Q: What does r2SCAN+rVV10 give for tetragonal Au₂SiTe₄ (I4̄2m, #121)?
A: The Au 5d PDOS at EF (states/eV/Au atom) is 0.30, the Si 3p PDOS at EF (states/eV/Si atom) is 0.071, the Te 5s PDOS at EF (states/eV/Te atom) is 0.007 and the Te 5p PDOS at EF (states/eV/Te atom) is 0.72.

Q: What does r²SCAN give for hexagonal Ga₃In₃Sn (P6₃/m, #176)?
A: The In 5s PDOS at EF (states/eV/In atom) is 0.13, the In 5p PDOS at EF (states/eV/In atom) is 0.25, the Ga 4s PDOS at EF (states/eV/Ga atom) is 0.11, the Ga 4p PDOS at EF (states/eV/Ga atom) is 0.34, the Sn 5s PDOS at EF (states/eV/Sn atom) is 0.086 and the Sn 5p PDOS at EF (states/eV/Sn atom) is 0.39.